| crystal | system | functional | remark | result |
|---|---|---|---|---|
| Cl on O's site in amorphous In-Ga-Zn oxide (In:Ga:Zn = 5:1:3) | at an O site originally bonded to Zn at 2.10 Å, In at 2.10 Å, In at 2.12 Å, In at 2.33 Å | HSE06 | a learned potential made the glass; not checked against measurements; one site in one model; includes a lasting rearrangement of the glass | ΔE_rxn of O vacancy filling (½Cl2 reference, charge 0 → +1, EF = EC, negative when favored) -2.04 eV; ΔE_rxn of O vacancy filling (½Cl2 reference, charge +2 → +1, EF = EC, negative when favored) -1.60 eV |
| F on O's site in amorphous In-Ga-Zn oxide (In:Ga:Zn = 2:1:2) | at an O site originally bonded to Ga at 1.90 Å, In at 2.04 Å, In at 2.11 Å | HISS | a learned potential made the glass; not checked against measurements; one site in one model | ΔE_rxn of O vacancy filling (½F2 reference, charge 0 → +1, EF = EC, negative when favored) -4.52 eV; ΔE_rxn of O vacancy filling (½F2 reference, charge +2 → +1, EF = EC, negative when favored) -4.72 eV |